When the (100) surface of Pd2In (space group Pnma) is calculated with r2SCAN, the electron work function is 4.3 eV.

When Rb₄Hf₅O₁₂ (space group P3̄m1, No. 164) is calculated with r2SCAN, the formation energy from the elements is -3.2 eV/atom.

We ran r²SCAN+rVV10 on a (210)-oriented surface of β-NaFeO2-type magnesium silicon nitride (remark: may be polar) and found that its surface energy is 2.5 J/m2.

When LaSiBO5 (space group P31) is calculated with r²SCAN with the gap of HSE06, with independent particles, the largest principal static electronic refractive index n(0) is 1.73 and the effective single-oscillator energy is 13.6 eV.

We ran r2SCAN on a (101)-oriented surface of HfCoGe (space group Pnma, No. 62) and found that its surface energy is 1.9 J/m2.

When Sc₈As₄S₃ (space group C2/m, No. 12) is calculated with isotropic Eliashberg theory in r²SCAN, the r2SCAN superconducting transition temperature from isotropic Eliashberg theory is 0.0 K.

We ran r²SCAN+rVV10 on tetradymite Bi₂Te₂S and found that its energy per unit area required to peel a layer from the bulk is 18.4 meV Å⁻².

When the (100) surface of Pt4Au5 (space group I4/mmm) is calculated with r2SCAN, the electron work function is 5.2 eV.

We ran r²SCAN+U on Mg₂MnWO₆ (space group R3, No. 146) and found that its theoretical Kane parameter Ep for the transition across the lowest direct bandgap is 0.16 eV, its theoretical energy of the absorption threshold above the fundamental gap is 0.06 eV, its 589 nm birefringence is 0.022 and its index of refraction n for 589 nm light is 2.43.

When KTlBr4 (space group Pnna) is calculated with r²SCANh, the low-frequency dielectric constant is 6.

We ran r2SCAN on a (301)-oriented surface of Mn₅Sn₇ (space group I4mm, No. 107) and found that its surface energy is 0.8 J/m2.

We ran the Bethe-Salpeter equation (on r²SCAN's bands) on NdTa₃O₉ (space group P2₁/m, No. 11) (gap: G0W0) and found that its lowest singlet exciton binding energy from the Bethe–Salpeter equation is 0.399 eV, its splitting between the lowest singlet and the first non-dark singlet is 0.000 meV and its singlet–triplet exchange splitting of the lowest exciton is 25.9 meV.

When YTi₂Al₄ (space group I4/mmm, No. 139) is calculated with r2SCAN, the total magnetic moment per atom is 0.0 μB/atom.

When Ag2MgGeSe4 (space group I-4) is calculated with strained cells' stresses (r²SCAN+rVV10), the AMSET input longitudinal modulus is 69 GPa.

We ran r2SCAN on a (221)-oriented surface of B2 IrAl and found that its surface energy is 2.4 J/m2.

When SrBi2O4 (space group C2/m) is calculated with r²SCAN+rVV10, the formation energy from the elements is -1.9 eV/atom.